First-principles data

TiO2 in the α-PbO2 structure with 2 Ti replaced by Nd and 1 oxygen vacancy in a cell of 8 formula units, fully optimized lattice, most stable atomic arrangement found
functional: PBEsol
remark: the same calculation in r2SCAN+rVV10 missed its lab check; the rutile cell is partly reconstructed; the α-PbO2-type cell is probably only metastable; the α-PbO2-type cell is partly reconstructed; these methods wrongly put other TiO2 phases below rutile; the α-PbO2-type cell's phonons weren't tested
energy relative to rutile: -144.0 meV per formula unit

gaseous RuOF4, name: tetrafluorooxoruthenium
functional: binary-encounter-Bethe (BEB) theory on Hartree-Fock orbitals with an ωB97M-V threshold
remark: not checked against measurements; its ionization threshold is unsure; Hartree-Fock's electronic state may differ from DFT's
peak value of the total electron ionisation cross-section Q_ion: 8.31 Å²
electron energy at the ionization cross section maximum: 124 eV